DFT results

formula	system	method	remark	transition-state energy relative to the separated reactants [eV]	barrier height measured from the adsorbed state [eV]	E_TS(inhibited) − E_TS(uninhibited), each at its best site [eV]
clean (0001) surface of ruthenium	reaction HfCp(NMe2)3 → Hf(C5H5)(NMe2)2* + NMe2* (HfCp(NMe2)3 = (cyclopentadienyl)tris(dimethylamido)hafnium) at a full inhibitor layer of hexanethiol (bound by HexSH → C6H13S* + ½ H2; 5.7 per nm²), less one molecule per cell,, in-plane cell area 1.57 nm²	rev-vdW-DF2//r2SCAN+rVV10	not checked against measurements; a structure isn't fully relaxed; from a constrained structure, not a true saddle; the inhibitors move aside, over an unknown barrier	5.15	5.80	6.92